First-principles data

r2SCAN meta-GGA run on Al2GaAuCa in I4mm finished: reflectivity at 450 nm = 60 %, reflectivity at 550 nm = 59 %, reflectivity at 633 nm = 53 %, reflectivity at 650 nm = 51 %
r2SCAN+rVV10 run on C12H16Cu3N16O2 in C2/m finished: mean atomic volume = 9 A^3/atom
r2SCAN meta-GGA run on Al2Co in Fd-3m finished: interband ε_2 at 0.5 eV = 19, interband ε_2 at 0.75 eV = 6.3, interband ε_2 at 1 eV = 20, interband ε_2 at 1.25 eV = 36, interband ε_2 at 1.5 eV = 32, interband ε_2 at 2 eV = 18
r2SCAN meta-GGA run on Sn2PdRuNb2 in I-42d finished: K_0 = 161 GPa